With r2SCAN+SOC, we obtain for a substitutional Ni impurity at the Zn site in TaZn2Al5 intermetallic (space group C2/m, monoclinic) (25% Ni-doped) a DOS within ~0.4 eV of EF of 0.332 states/eV per atom. With rVV10, we obtain for NbNi2Te2Se (space group P21/m, monoclinic) (remark: without LO-TO splitting) a top zone-centre optical mode of 255 cm^-1. Calculations on Sr2Ni5PdSn (space group Cm) with DFT (r2SCAN) yield an isotropic aggregate VS of 1.904 km/s and a Debye temperature (elastic) of 245.9 K. With DFT (LDA), we obtain for a substitutional Cu impurity at the Zn site in Rh2ZnSn4 intermetallic (space group R-3m, rhombohedral) (substitution level 1/4) (remark: doubtful: it includes the strain energy of another functional's geometry) a substitutional energy of 0.22 eV. Calculations on a neutral C vacancy in Zr3C2S (space group P63/mmc) (48-atom cell, from the pure elements) with DFT (r2SCAN) yield a defect formation energy of 2.73 eV. With HLE16, we obtain for the silver cadmium gallium selenide AgCd2GaSe4 (space group I-42m, tetragonal) a reciprocal of the direction-averaged inverse hole effective mass of 0.568 mₑ. With hybrid DFT (HSE06), we obtain for a substitutional Zn impurity at the In site (site 3 of 3) in indium gallium arsenide In3GaAs4 (space group P-4m2, tetragonal) (substitution level 1/12) (remark: doubtful: it includes the strain energy of another functional's geometry) a substitutional energy of 0.83 eV. Calculations on Ca4Ni (space group R-3m) with hybrid DFT (HSE06) yield a DOS within ~0.4 eV of EF of 0.590 states/eV per atom. With DFT (r2SCAN), we obtain for the (010) surface of Mg2MnGaN4 (space group Pmn21) (11.4 Å film) an E_vac − E_VBM of 3.57 eV. With DFT (PBEsol), we obtain for Ca2Au2AsSb (space group P3m1, trigonal) a lowest zone-centre optic mode frequency (negative when imaginary) of 53.21 cm^-1. With DFT (r2SCAN), we obtain for the neutral Ni vacancy (next to 4 Co, 4 Fe and 4 Ni) in FeCo2PtNi4 intermetallic (space group Pmmm, orthorhombic) (supercell size: 32 atoms) a mean outward relaxation of the nearest neighbours around the defect of -0.023 Å and a maximum host-atom displacement Δr_max of 0.035 Å. With DFT (LDA), we obtain for the (110) surface of ScIrCoGa (space group F-43m) (12.9 Å film) (remark: doubtful: it includes the strain energy of another functional's geometry) a surface formation energy of 2.23 J m-2.